Simulation summary

crystal, space group, system, functional, remark, formation energy [eV]
orthorhombic ordered Sr0.5Ca0.5Ag, Pmma, "neutral vacancy on the Sr sublattice (V_Sr), 32-atom cell, from the pure elements", HSE06 hybrid DFT, doubtful: it includes the strain energy of another functional's geometry, 1.81